Computed values

We ran r²SCAN+D3(BJ) on ordered Hf0.6Ti0.4S2 (C2/m) and found that its hole effective mass m_h* harmonically averaged over directions is 0.695 m_e.
We ran HSE06+D3(BJ) on GdSI (Pmmn) and found that its hole effective mass m_h* harmonically averaged over directions is 0.865 m_e and its maximum site-projected spin moment is 7.018 Bohr magnetons.
When Ga2Si2O7 (C2/m) is calculated with PBEsol, the hole effective mass m_h* harmonically averaged over directions is 1.537 m_e, the shear modulus (VRH average) is 60.71 GPa, the Hill-averaged Young's modulus is 164.2 GPa, the maximum phonon frequency at Γ (simulation cell) is 1197 1/cm, the Poisson's ratio (Voigt–Reuss–Hill average) is 0.352 and the longitudinal wave speed c_L in a polycrystal is 7.726 km s⁻¹.
We ran r2SCAN on InGa5P2As4 (Pm) and found that its hole effective mass m_h* harmonically averaged over directions is 0.156 m_e, its shear modulus (VRH average) is 46.20 GPa, its Hill-averaged Young's modulus is 114.7 GPa, its ΔH_mix relative to In3PAs2 (Pm) and Ga3PAs2 (Pm) is 15.46 meV per atom, its Poisson's ratio (Voigt–Reuss–Hill average) is 0.241 and its Vickers hardness predicted by an empirical model is 6.977 GPa.
When ordered InP0.5Sb0.5 (I-42d) is calculated with r2SCAN, the hole effective mass m_h* harmonically averaged over directions is 0.080 m_e, the shear modulus (VRH average) is 28.03 GPa, the Hill-averaged Young's modulus is 71.79 GPa, the elastic tensor component C11 is 79.71 GPa, the elastic tensor component C12 is 41.79 GPa and the elastic tensor component C13 is 42.30 GPa.
When CdSiSbAs (I2_12_12_1) is calculated with r2SCAN, the hole effective mass m_h* harmonically averaged over directions is 0.108 m_e, the shear modulus (VRH average) is 28.97 GPa, the Hill-averaged Young's modulus is 74.54 GPa, the ΔH_mix relative to CdSiAs2 (I-42d) and CdSiSb2 (I-42d) is 27.37 meV per atom, the Poisson's ratio (Voigt–Reuss–Hill average) is 0.287 and the longitudinal wave speed c_L in a polycrystal is 4.330 km s⁻¹.
We ran TPSS on Na4In3RhSe8 (R-3m) (remark: doubtful) and found that its hole effective mass m_h* harmonically averaged over directions is 0.984 m_e.
When KRb3Ge2I8 (Amm2) is calculated with r2SCAN, the hole effective mass m_h* harmonically averaged over directions is 0.130 m_e.